SrHfS₃ (R3̄) | r2SCAN+rVV10 | ab-plane effective electron mass 1.5 m₀ | electron effective mass m_e* along the c direction 0.78 m₀
Cd₂ScNbO₆ (P2₁/c) | r2SCAN | conduction-band effective mass at 2° from the a axis 0.33 m₀ | effective mass of electrons at an angle of 2° to the normal of the ab plane 0.48 m₀ | electron effective mass m_e* along the b direction 0.70 m₀